First-principles data

Lu4Zr3O12 in P-1 by HSE → calculated E$_{gap}$ 5.84 eV
KNaMn$_{2}$O$_{4}$ in C2/m, #12 by r2SCAN+rVV10 → calculated E$_{gap}$ 2.08 eV
CeTaO$_{4}$ in P2/c, #13 by GGA-PBE → calculated E$_{gap}$ 0.15 eV
Be$_{2}$Al$_{2}$O$_{5}$ in C2/m, #12 by GGA-PBE → calculated E$_{gap}$ 5.95 eV
BaCo$_{2}$In$_{9}$ in P6/mmm, #191 by r²SCAN → calculated E$_{gap}$ 0.00 eV
Cs$_{5}$I$_{4}$Br in Immm, #71 by r2SCAN+rVV10 → calculated E$_{gap}$ 4.33 eV
Hf2Sn2Se5S in Pmn21 by HSE06+D3 → calculated E$_{gap}$ 1.19 eV
Ba$_{2}$HfSnO$_{6}$ in I4/mmm, #139 by HSE → calculated E$_{gap}$ 5.49 eV